Calculated properties

- defect complex of Sn_Ga and F near the interface of amorphous HfO2 on amorphous InGaZnO4, 2.9 Å into the amorphous InGaZnO4 from interface 1: DFT (r2SCAN) (remark: one site in one model; shallow levels aren't counted; its depth differs with its charge) only stable charge state within the gap of amorphous InGaZnO4 0.00 e